1. PtSSe/PtS<sub>2</sub> heterobilayer (top/bottom) in AbC/BaC stacking, upper layer Se-Pt-S bottom to top, stacking written from the bottom layer up, anion sites capitalized, lattice mismatch fully accommodated by strain: r²SCAN+rVV10 (remark: not checked against measurements) E<sub>tot</sub> − E<sub>tot</sub>(AbC AcB stacking) 10.35 meV per unit cell, interlayer spacing d (between the facing atomic planes) 3.035 Å, electrostatic potential difference (vacuum above minus vacuum below) -654.7 mV, ω<sub>shear</sub> (rigid layers) 16.5 cm⁻¹, rigid-layer compressional mode frequency 27.0 cm⁻¹, sheet density of electrons donated by the lower layer to the upper layer -2.29 ×10¹² cm⁻²
2. bilayer of SnSSe (S-Sn-Se from the bottom) with its upper layer shifted 1/6 of the cell's long diagonal from AbC CbA stacking, sites lettered from the bottom, anions in capitals, AbC AcB is at 1/3: r²SCAN+rVV10 (remark: not checked against measurements) E<sub>tot</sub> − E<sub>tot</sub>(AbC AcB stacking) 49.64 meV per unit cell, interlayer spacing d (between the facing atomic planes) 3.536 Å, electrostatic potential difference (vacuum above minus vacuum below) 594.7 mV
3. HfSSe/ZrS<sub>2</sub> heterobilayer (top/bottom) in AbC/BaC stacking, upper layer Se-Hf-S bottom to top, stacking written from the bottom layer up, anion sites capitalized, lattice mismatch fully accommodated by strain: r²SCAN+rVV10 (remark: not checked against measurements) E<sub>tot</sub> − E<sub>tot</sub>(AbC AcB stacking) 4.08 meV per unit cell, interlayer spacing d (between the facing atomic planes) 3.142 Å, electrostatic potential difference (vacuum above minus vacuum below) 15.5 mV, ω<sub>shear</sub> (rigid layers) 14.2 cm⁻¹, rigid-layer compressional mode frequency 33.3 cm⁻¹, sheet density of electrons donated by the lower layer to the upper layer 0.41 ×10¹² cm⁻²